{"compound": "BeSe8V4", "space_group": "F-43m, No. 216", "method": "r2SCAN", "magnetic moment [Bohr magnetons per atom]": 0.46}
{"compound": "CGeNbTi2", "space_group": "Cmcm, No. 63", "system": "spin-orbit: if heavy", "method": "r2SCAN", "electrical resistivity of a square nanowire 8 nm wide at room temperature (r2SCAN, with any SOC correction) [μΩ cm]": 30.0}
{"compound": "Ga2O5Sr2", "space_group": "Pbca, No. 61", "method": "r2SCANh", "average volume per atom [Å3/atom]": 14.2}
{"compound": "ordered Mg0.25Cd0.5Zn0.25Sb", "space_group": "Pc, No. 7", "system": "temperature: 300", "method": "derived from AMSET without the carriers' screening of phonons (r2SCAN's bands fitted to HSE06's, with spin-orbit coupling), and from the phonons' Boltzmann equation (r2SCAN)", "ZT_max (n-type, T = 600 K, κph scaled from 300 K)": 2.22}
{"compound": "ordered Mg0.25Cd0.25Zn0.5Te", "space_group": "Pm, No. 6", "method": "DD-r2SCANH with spin-orbit coupling", "difference between the lowest direct and fundamental band gaps (E_dir − Eg) in DD-r2SCANH [eV]": 0.00}
{"compound": "ordered Mg0.5Zn0.5Te", "space_group": "R3m, No. 160", "method": "r2SCAN+rVV10", "average volume per atom [Å3/atom]": 30.7}
{"compound": "BBeGaO4", "space_group": "R3, No. 146", "method": "r2SCAN", "formation energy per atom [eV atom⁻¹]": -2.51}
{"compound": "In3Li2Sn3", "space_group": "I-4m2, No. 119", "method": "r2SCAN", "magnetic moment [Bohr magnetons per atom]": 0.00}
{"compound": "kesterite copper zinc germanium sulfide", "method": "perturbation theory (r2SCAN)", "high-frequency dielectric constant used as input to AMSET": 8.2}
{"compound": "(001)-oriented As2BaOs2 surface", "space_group": "I4/mmm, No. 139", "method": "r2SCAN", "surface energy γ [J/m2]": 0.62}
{"compound": "BrClCsInO3Te", "space_group": "P21/c, No. 14", "method": "Boltzmann equation in r2SCAN", "remark": "relaxed again to an a axis 8% shorter than its try's", "wave-like tunneling fraction of the lattice thermal conductivity at room temperature from the Boltzmann transport equation with r2SCAN [%]": 56.50, "anisotropy factor κ_lat(max)/κ_lat(min) at room temperature from the BTE with the r2SCAN meta-GGA": 2.05, "lattice contribution to the thermal conductivity along the least conducting axis at room temperature, calculated by solving the BTE with the r²SCAN functional [W/(m·K)]": 0.20, "r2SCAN BTE mode-averaged phonon linewidth normalized by frequency at room temperature [%]": 7.18, "lattice thermal conductivity (κxx + κyy + κzz)/3 at room temperature in r2SCAN [W/(m·K)]": 0.33}
{"compound": "BaInLa6", "space_group": "P4/mmm, No. 123", "method": "r2SCAN", "formation energy per atom [eV atom⁻¹]": -0.15}
{"compound": "ZnAlSbTe", "space_group": "P3m1", "system": "wavelength: 248", "method": "HSE06", "HSE06 refractive index at 248 nm": 2.87, "birefringence Δn (λ = 248 nm, HSE06 bands)": 0.080}
{"compound": "ordered Tl2SiTe2.5Se0.5", "space_group": "P-1, No. 2", "method": "r2SCAN+rVV10", "aa component of the lattice thermal conductivity tensor at room temperature (BTE with r2SCAN force constants) [W/(m·K)]": 0.28, "κph(300 K) parallel to b from the Peierls–Boltzmann equation at the r²SCAN level [W/(m·K)]": 0.20, "c-axis κ_lat at room temperature from first-principles Boltzmann transport (r²SCAN) [W/(m·K)]": 0.23, "phonon mean free path at 50% cumulative lattice thermal conductivity at room temperature (BTE, r2SCAN) [nm]": 12.3, "lattice contribution to the thermal conductivity at room temperature (directional average, single isotope per element, r2SCAN + BTE) [W/(m·K)]": 0.24, "4-phonon to total scattering rate ratio for heat-carrying modes (phonon BTE, r2SCAN, 300 K) [%]": 22.0}
{"compound": "Ag2CdGeSe4", "space_group": "I-4, No. 82", "method": "r2SCAN", "formation energy per atom [eV atom⁻¹]": -0.38}
{"compound": "ClLa4O4Sb", "space_group": "Cmmm, No. 65", "system": "gap: HSE06, wavelength: 193, period: 100, width: 30, height: 150", "method": "Meep, on r2SCAN with the gap of HSE06", "wire-grid polarizer extinction ratio at 193 nm [dB]": 37.2, "transmission of the wire grid at 193 nm [%]": 24}
{"compound": "ordered CdMn2Se0.75S2.25", "space_group": "P-4m2, No. 115", "system": "temperature: 300", "method": "Boltzmann equation in r2SCAN", "remark": "without scattering by spins", "lattice thermal conductivity (κxx + κyy + κzz)/3 at room temperature (r2SCAN, BTE) [W/(m·K)]": 4.30, "lattice thermal conductivity along the least conductive direction at room temperature (r2SCAN) [W/(m·K)]": 2.75, "lattice thermal conductivity anisotropy κ_max/κ_min at room temperature (r2SCAN)": 1.8}
{"compound": "ordered InGaGe0.5Si0.5As1.5P0.5", "space_group": "Cm, No. 8", "method": "r2SCAN+rVV10", "average volume per atom [Å3/atom]": 23.7}
{"compound": "ordered K0.5Na0.5Cu3S2", "space_group": "C2/m, No. 12", "method": "HSE06", "theoretical E_gap [eV]": 1.46}
{"compound": "BePd2S3", "space_group": "I-4m2, No. 119", "method": "r2SCAN", "formation energy per atom [eV atom⁻¹]": -0.71}
{"compound": "Cl2LiNa2", "space_group": "P-3m1, No. 164", "method": "r2SCAN+rVV10", "formation energy per atom [eV atom⁻¹]": -1.66}
{"compound": "CuS2Sc", "space_group": "P3m1, No. 156", "method": "r2SCAN+rVV10", "bulk elastic modulus [GPa]": 94}
{"compound": "CuMgSb", "space_group": "I-4c2, No. 120", "method": "r2SCAN", "density [g/cm³]": 5.90, "energy above the convex hull of competing phases [meV/atom]": 59, "cohesion energy [eV atom⁻¹]": 3.00}
{"compound": "Mg4O5V", "space_group": "P-3m1, No. 164", "system": "temperature: 300", "method": "Boltzmann equation in PET-OMat, on a structure that the potential relaxed and DFT didn't", "mean phonon thermal conductivity κph at room temperature from the Peierls-Boltzmann equation with a learned interatomic potential [W/(m·K)]": 18.17, "maximum directional lattice thermal conductivity κ_lat at room temperature (BTE with MLIP force constants) [W/(m·K)]": 20.45, "lattice thermal conductivity along the least conductive direction at room temperature (BTE, machine-learned potential) [W/(m·K)]": 13.61, "ratio of largest to smallest principal lattice thermal conductivity at room temperature from the phonon Boltzmann equation with a machine-learnt potential": 1.50, "directionally averaged lattice thermal conductivity κL of the isotopically pure crystal at room temperature from the phonon BTE with an ML potential [W/(m·K)]": 19.26, "average phonon linewidth as a percentage of frequency at room temperature from a BTE calculation with a machine learning potential (MLP) [%]": 1.15}